formula & case & functional & remark & result \\
\hline
pair of neutral Li and Cu atoms in vacuum & vs. E_cm, classical scattering on the repulsive part of V(r), lowest state found & scalar-relativistic CCSD(T) & not checked against measurements & transport cross section at 100 eV 1.48 Å²; transport cross section at 300 eV 0.755 Å²; transport cross section at 1000 eV 0.306 Å²; transport cross section at 3000 eV 0.119 Å² \\
pair of neutral Si and Zr atoms in vacuum & vs. E_cm, classical scattering on the repulsive part of V(r), lowest state found & scalar-relativistic LDA & not checked against measurements & transport cross section at 100 eV 3.80 Å²; transport cross section at 300 eV 2.25 Å²; transport cross section at 1000 eV 1.08 Å²; transport cross section at 3000 eV 0.510 Å² \\
pair of neutral C and In atoms in vacuum & vs. E_cm, classical scattering on the repulsive part of V(r), lowest state found & scalar-relativistic ωB97M-V & not checked against measurements & transport cross section at 100 eV 2.68 Å²; transport cross section at 300 eV 1.54 Å²; transport cross section at 1000 eV 0.748 Å²; transport cross section at 3000 eV 0.325 Å² \\
pair of neutral H and Ge atoms in vacuum & vs. E_cm, classical scattering on the repulsive part of V(r), lowest state found & scalar-relativistic CCSD(T) & not checked against measurements & transport cross section at 100 eV 0.845 Å²; transport cross section at 300 eV 0.368 Å²; transport cross section at 1000 eV 0.132 Å²; transport cross section at 3000 eV 0.0414 Å² \\
pair of neutral Mg and P atoms in vacuum & vs. E_cm, classical scattering on the repulsive part of V(r), lowest state found & scalar-relativistic PBE0 & not checked against measurements & transport cross section at 100 eV 2.61 Å²; transport cross section at 300 eV 1.40 Å²; transport cross section at 1000 eV 0.636 Å²; transport cross section at 3000 eV 0.250 Å² \\
pair of neutral Cl and Os atoms in vacuum & vs. E_cm, classical scattering on the repulsive part of V(r), lowest state found & scalar-relativistic Hartree-Fock & not checked against measurements & transport cross section at 100 eV 4.15 Å²; transport cross section at 300 eV 2.60 Å²; transport cross section at 1000 eV 1.40 Å²; transport cross section at 3000 eV 0.720 Å² \\
pair of neutral Cu and Pb atoms in vacuum & vs. E_cm, classical scattering on the repulsive part of V(r), lowest state found & scalar-relativistic CCSD(T) & not checked against measurements & transport cross section at 100 eV 4.72 Å²; transport cross section at 300 eV 3.08 Å² \\
pair of neutral Ar and Hf atoms in vacuum & vs. E_cm, classical scattering on the repulsive part of V(r), lowest state found & scalar-relativistic Hartree-Fock & not checked against measurements & transport cross section at 100 eV 4.47 Å²; transport cross section at 300 eV 2.64 Å²; transport cross section at 1000 eV 1.38 Å²; transport cross section at 3000 eV 0.712 Å² \\
pair of neutral Rh and Cd atoms in vacuum & vs. E_cm, classical scattering on the repulsive part of V(r), lowest state found & scalar-relativistic PBE0 & not checked against measurements & transport cross section at 100 eV 5.15 Å²; transport cross section at 300 eV 3.29 Å²; transport cross section at 1000 eV 1.86 Å²; transport cross section at 3000 eV 1.03 Å² \\
pair of neutral F and Te atoms in vacuum & vs. E_cm, classical scattering on the repulsive part of V(r), lowest state found & scalar-relativistic MP2 & not checked against measurements & transport cross section at 100 eV 3.24 Å²; transport cross section at 300 eV 1.98 Å²; transport cross section at 1000 eV 0.969 Å²; transport cross section at 3000 eV 0.450 Å² \\
pair of neutral N and P atoms in vacuum & vs. E_cm, classical scattering on the repulsive part of V(r), lowest state found & scalar-relativistic r2SCAN & not checked against measurements & transport cross section at 100 eV 2.01 Å²; transport cross section at 300 eV 1.04 Å²; transport cross section at 1000 eV 0.428 Å²; transport cross section at 3000 eV 0.165 Å² \\
pair of neutral Ru and Xe atoms in vacuum & vs. E_cm, classical scattering on the repulsive part of V(r), lowest state found & scalar-relativistic MP2 & not checked against measurements; less sure, as one determinant describes the pair poorly & transport cross section at 1000 eV 1.98 Å²; transport cross section at 3000 eV 1.07 Å² \\
pair of neutral Fe and Cu atoms in vacuum & vs. E_cm, classical scattering on the repulsive part of V(r), lowest state found & scalar-relativistic ωB97M-V & not checked against measurements & transport cross section at 100 eV 3.29 Å²; transport cross section at 300 eV 2.01 Å²; transport cross section at 1000 eV 1.07 Å²; transport cross section at 3000 eV 0.566 Å² \\
an isolated pair of neutral Mo and Sn atoms & lowest electronic state found, classical scattering by the repulsive part of the potential, by centre-of-mass energy & scalar-relativistic ωB97M-V & not checked against measurements & transport cross section at 100 eV 5.35 Å²; transport cross section at 300 eV 3.35 Å²; transport cross section at 1000 eV 1.87 Å²; transport cross section at 3000 eV 1.02 Å² \\
an isolated pair of neutral Cu and Se atoms & lowest electronic state found, classical scattering by the repulsive part of the potential, by centre-of-mass energy & scalar-relativistic ωB97M-V & not checked against measurements & transport cross section at 100 eV 3.61 Å²; transport cross section at 300 eV 2.32 Å²; transport cross section at 1000 eV 1.30 Å²; transport cross section at 3000 eV 0.662 Å² \\
pair of neutral Ca and Tl atoms in vacuum & vs. E_cm, classical scattering on the repulsive part of V(r), lowest state found & scalar-relativistic CCSD(T) & not checked against measurements & transport cross section at 100 eV 4.92 Å²; transport cross section at 300 eV 2.96 Å²; transport cross section at 1000 eV 1.60 Å²; transport cross section at 3000 eV 0.833 Å² \\
pair of neutral Cu and Rh atoms in vacuum & vs. E_cm, classical scattering on the repulsive part of V(r), lowest state found & scalar-relativistic r2SCAN & not checked against measurements & transport cross section at 100 eV 3.96 Å²; transport cross section at 300 eV 2.52 Å²; transport cross section at 1000 eV 1.41 Å²; transport cross section at 3000 eV 0.773 Å² \\
pair of neutral Al and Hf atoms in vacuum & vs. E_cm, classical scattering on the repulsive part of V(r), lowest state found & scalar-relativistic LDA & not checked against measurements & transport cross section at 100 eV 3.87 Å²; transport cross section at 300 eV 2.31 Å²; transport cross section at 1000 eV 1.17 Å²; transport cross section at 3000 eV 0.595 Å² \\
an isolated pair of neutral B and Ne atoms & lowest electronic state found, classical scattering by the repulsive part of the potential, by centre-of-mass energy & scalar-relativistic CCSD(T) & not checked against measurements & transport cross section at 100 eV 1.28 Å²; transport cross section at 300 eV 0.673 Å² \\
an isolated pair of neutral Al and Tc atoms & lowest electronic state found, classical scattering by the repulsive part of the potential, by centre-of-mass energy & scalar-relativistic PBE0 & not checked against measurements & transport cross section at 100 eV 3.65 Å²; transport cross section at 300 eV 2.18 Å²; transport cross section at 1000 eV 1.06 Å²; transport cross section at 3000 eV 0.507 Å² \\
an isolated pair of neutral H and K atoms & lowest electronic state found, classical scattering by the repulsive part of the potential, by centre-of-mass energy & scalar-relativistic MP2 & not checked against measurements & transport cross section at 100 eV 0.838 Å² \\
pair of neutral Ar and Ga atoms in vacuum & vs. E_cm, classical scattering on the repulsive part of V(r), lowest state found & scalar-relativistic r2SCAN & not checked against measurements & transport cross section at 100 eV 3.58 Å²; transport cross section at 300 eV 2.03 Å²; transport cross section at 1000 eV 1.03 Å²; transport cross section at 3000 eV 0.500 Å² \\
pair of neutral B and Tl atoms in vacuum & vs. E_cm, classical scattering on the repulsive part of V(r), lowest state found & scalar-relativistic MP2 & not checked against measurements & transport cross section at 100 eV 2.82 Å²; transport cross section at 300 eV 1.63 Å²; transport cross section at 1000 eV 0.789 Å²; transport cross section at 3000 eV 0.355 Å² \\
pair of neutral Kr and Zr atoms in vacuum & vs. E_cm, classical scattering on the repulsive part of V(r), lowest state found & scalar-relativistic LDA & not checked against measurements & transport cross section at 100 eV 4.98 Å²; transport cross section at 300 eV 3.02 Å²; transport cross section at 1000 eV 1.57 Å²; transport cross section at 3000 eV 0.825 Å² \\